Calculated properties

the reaction MoO2Br2(g) + 4 BH3(g) → Mo(s) + 2 BH2Br(g) + 2 BH2OH(g) + H2(g) was studied in ωB97M(2) with measured sublimation enthalpies (remark: the same calculation in ωB97M-V missed its lab check), where its ΔH_rxn(298 K) equals -4.35 eV. Within PBE0-D3(BJ)/SMD//B3LYP-D4 with no outer waters, the aqueous conversion of [Cd(H2O2)(OH)2(H2O)2] (distorted square pyramidal, singlet, ligand bound by 1 OH, protonated at O and coordinated O) to [Cd(HO2)(OH)(H2O)3] (square pyramidal, singlet, ligand bound by 1 O, protonated at O) (balanced by liquid water; ligand, in any protonation state: peroxide) (remark: not checked against measurements) is found to have a ΔG⦵ at 25 °C of 1.3 kJ mol⁻¹.